## a-Ti15.7Nb9.9Ta5.2O69.2
r²SCAN+rVV10 results
remark: a learned potential made the glass; this method failed its lab check; its conductivities tend to be low
Allen-Feldman thermal conductivity at 300 K: 0.922 W/(m K)
thermal diffusivity at 300 K: 0.386 mm²/s

## a-Zr26.9Ba6Ti2.5O64.7
r²SCAN+rVV10 results
remark: a learned potential made the glass; this method failed its lab check; its conductivities tend to be low
Allen-Feldman thermal conductivity at 300 K: 0.845 W/(m K)
thermal diffusivity at 300 K: 0.361 mm²/s